DFT results

formula; symmetry; functional; result
monoclinic Nb2RuPt6; C2/m; r²SCAN; "average Bader charge of Nb 1.61 e; average Bader charge of Ru -0.06 e; average Bader charge of Pt -0.53 e"
HfTcRhSn; F-43m; r²SCAN; "average Bader charge of Hf 1.59 e; average Bader charge of Tc -0.79 e; average Bader charge of Rh -1.11 e; average Bader charge of Sn 0.31 e"
Ti2CuGa3; Fmmm; r²SCAN; "average Bader charge of Ti 1.19 e; average Bader charge of Cu -0.64 e; average Bader charge of Ga -0.58 e"
TlCoF3; Pm-3m; r²SCAN+U; "average Bader charge of Tl 0.89 e; average Bader charge of Co 1.55 e; average Bader charge of F -0.81 e"
Ca3Mn4Si4; I-43m; r²SCAN; "average Bader charge of Ca 1.39 e; average Bader charge of Mn 0.26 e; average Bader charge of Si -1.30 e"
monoclinic Ho2Mo2C3; C2/m; r²SCAN; "average Bader charge of Ho 1.64 e; average Bader charge of Mo 0.89 e; average Bader charge of C -1.68 e"
tetragonal Pd5Au2Bi; I4/mmm; r²SCAN; "average Bader charge of Pd -0.09 e; average Bader charge of Au -0.12 e; average Bader charge of Bi 0.70 e"
C7H10AgN3O3; P-1; r²SCAN+rVV10; "average Bader charge of Ag 0.59 e; average Bader charge of C 0.19 e; average Bader charge of O -0.59 e; average Bader charge of N -0.51 e; average Bader charge of H 0.14 e"
Ti3CoNi2; P-3m1; r²SCAN; "average Bader charge of Ti 1.30 e; average Bader charge of Co -1.28 e; average Bader charge of Ni -1.31 e"
rhombohedral Sc2AsTe; R-3m; r²SCAN; "average Bader charge of Sc 1.61 e; average Bader charge of As -1.89 e; average Bader charge of Te -1.33 e"
tetragonal NbPt9In2; P4/mmm; r²SCAN; "average Bader charge of Nb 1.77 e; average Bader charge of Pt -0.44 e; average Bader charge of In 1.12 e"
rhombohedral Ag3CuS2; R-3m; r²SCAN+rVV10; "average Bader charge of Ag 0.33 e; average Bader charge of Cu 0.40 e; average Bader charge of S -0.70 e"